First-principles data

When trigonal Cr3N6Nb2Ta (space group P31m) is calculated with r²SCAN, the total magnetic moment per atom is 0.39 μB/atom.
We ran PBE on the (010) surface of MnCoP (space group Pnma) (5.1 Å film) and found that its total magnetic moment per atom is 1.01 μB/atom.
When B2 cobalt monosilicide is calculated with PBE, the total magnetic moment per atom is 0.28 μB/atom.
When trigonal Co2Fe (space group P-3m1) is calculated with LDA, the total magnetic moment per atom is 1.93 μB/atom.
When the (001) face of tetragonal CuNi (space group P4/nmm) (7.0 Å thick film) is calculated with PBEsol, the total magnetic moment per atom is 0.21 μB/atom.
We ran PBE on the (110) face of cubic trimanganese silicide (space group Fm-3m) (8.0 Å thick film) and found that its total magnetic moment per atom is 0.93 μB/atom.
When the (110) surface of Co (space group Fm-3m) (8.7 Å film) is calculated with LDA, the total magnetic moment per atom is 1.65 μB/atom.
When awaruite (FeNi3) is calculated with r²SCAN, the total magnetic moment per atom is 1.32 μB/atom. Measurements on FeNi3 (Pm-3m) find a saturation moment per atom of 1.2 μB (Cu3Au type, 0 K, ordered state).